First-principles data

- Ge3C (space group P3m1), Bi substituting for Ge (site 6 of 6), 1 in 24: GGA-PBEsol mean density of states in a window of roughly ±0.4 eV centred on E$_{F}$ 0.240 states/eV per atom
- AgKO$_{2}$ (space group P2$_{1}$/c, No. 14), (010) surface plane, thickness t = 7.4 Å: GGA-PBEsol average nearest-neighbour interatomic distance 2.116 Å, vertical distance between the film's topmost and bottommost nuclei 6.631 Å, shortest interatomic distance d$_{min}$ 1.909 Å
- boron nitride (space group Fmm2, No. 42), 2D sheet, thickness of 5 layers: HSE06@PBE ionization potential (IP) 6.68 eV
- AlGa$_{2}$As$_{2}$Sb (space group Pmn2$_{1}$, No. 31): HSE06@PBE theoretical min. direct gap 1.298 eV
- SnHfO$_{4}$ (space group Cm, No. 8), neutral O vacancy (site 2 of 8), 36-site supercell, all Δμ = 0 relative to the elemental phases: r²SCAN (remark: doubtful: it includes the strain energy of another functional's geometry) defect formation energy 6.83 eV
- RuNiSi2 (space group P4/mmm), (110) surface, 8.2 Å film: GGA-PBE mean density of states in a window of roughly ±0.2 eV centred on E$_{F}$ 0.553 states/eV per atom
- Mo2SSe3 (space group C2/m): PBE0@PBE theoretical bandgap energy 1.79 eV
- sodium carbide (space group I4$_{1}$/acd, No. 142), (110) surface plane, thickness t = 7.1 Å: GGA-PBEsol ionization potential (IP) 4.93 eV